DFT results

At the r2SCAN+rVV10 level, Ba2SrGe2Si2Se (Ima2) shows a bulk modulus B of 39 GPa. At the DFT-r2SCAN level, W3Ge (P4/mmm) shows a bulk modulus B of 264 GPa. At the DFT-PBEsol level, GaIr4 (I4/mmm) shows a bulk modulus B of 318 GPa. At the DFT-r2SCAN level, FeB-type manganese monoboride shows a bulk modulus B of 271 GPa. At the DFT-r2SCAN level, Al3AgAs2S2 (P-4m2) shows a bulk modulus B of 72 GPa. According to r2SCAN+U, CuPbO2 (Imma) has a bulk modulus B of 95 GPa. According to r2SCAN+rVV10, melilite-type MgBa2Ge2O7 has a bulk modulus B of 84 GPa. At the DFT-r2SCAN level, Co2IrPt2 (R-3m) shows a bulk modulus B of 250 GPa. According to r2SCAN+rVV10, RbTaNb2O8 (P2/c) has a bulk modulus B of 79 GPa. At the DFT-r2SCAN level, Ti3BeCs2O8 (P21) shows a bulk modulus B of 36 GPa. At the DFT-r2SCAN level, Nb4Sr3O12 (Pmma) shows a bulk modulus B of 178 GPa. At the DFT-r2SCAN level, Ta3Si (Cmcm) shows a bulk modulus B of 216 GPa. At the DFT-r2SCAN level, Au2GeP3 (P2/c) shows a bulk modulus B of 89 GPa. According to DFT-r2SCAN, Au4K3Te4 (Pbam) has a bulk modulus B of 24 GPa. At the r2SCAN+rVV10 level, tetragonal barium peroxide (I4/mmm) shows a bulk modulus B of 82 GPa. Experiment gives it a bulk modulus of 105 GPa. At the r2SCAN+D4 level, As2Se2S (Pnma) shows a bulk modulus B of 22 GPa.